Computed values

cristobalite-like BPO4; G₀W₀@r2SCAN; minimum over k of E_c(k) − E_v(k) in r2SCAN-based G0W0 11.54 eV; energy difference between the lowest direct and fundamental quasiparticle gaps (G₀W₀, r²SCAN starting point) 0.27 eV
GeP2 (Cmc21); G₀W₀@r2SCAN; minimum over k of E_c(k) − E_v(k) in r2SCAN-based G0W0 2.38 eV; energy difference between the lowest direct and fundamental quasiparticle gaps (G₀W₀, r²SCAN starting point) 0.06 eV